DFT results

Task: estimate the LDA result for ordered Hf₀.₂₅Zr₀.₅Ti₀.₂₅S₂ in C222 (remark: doubtful: it includes the strain energy of another functional's geometry).
Answer: ΔH_f -1.51 eV/atom